Simulation summary

crystal, case, functional, Bader charge of Sr (ground state) [e]
monoclinic zirconium(IV) oxide, "strontium–vacancy defect pair (Sr_{Zr}–Vac_{O}), charge 0, on the O site with 3 Zr at 2.05 to 2.16 Å, atom: Sr with 7 O at 2.28 to 3.07 Å, part of the defect", DFT-r2SCAN, 1.59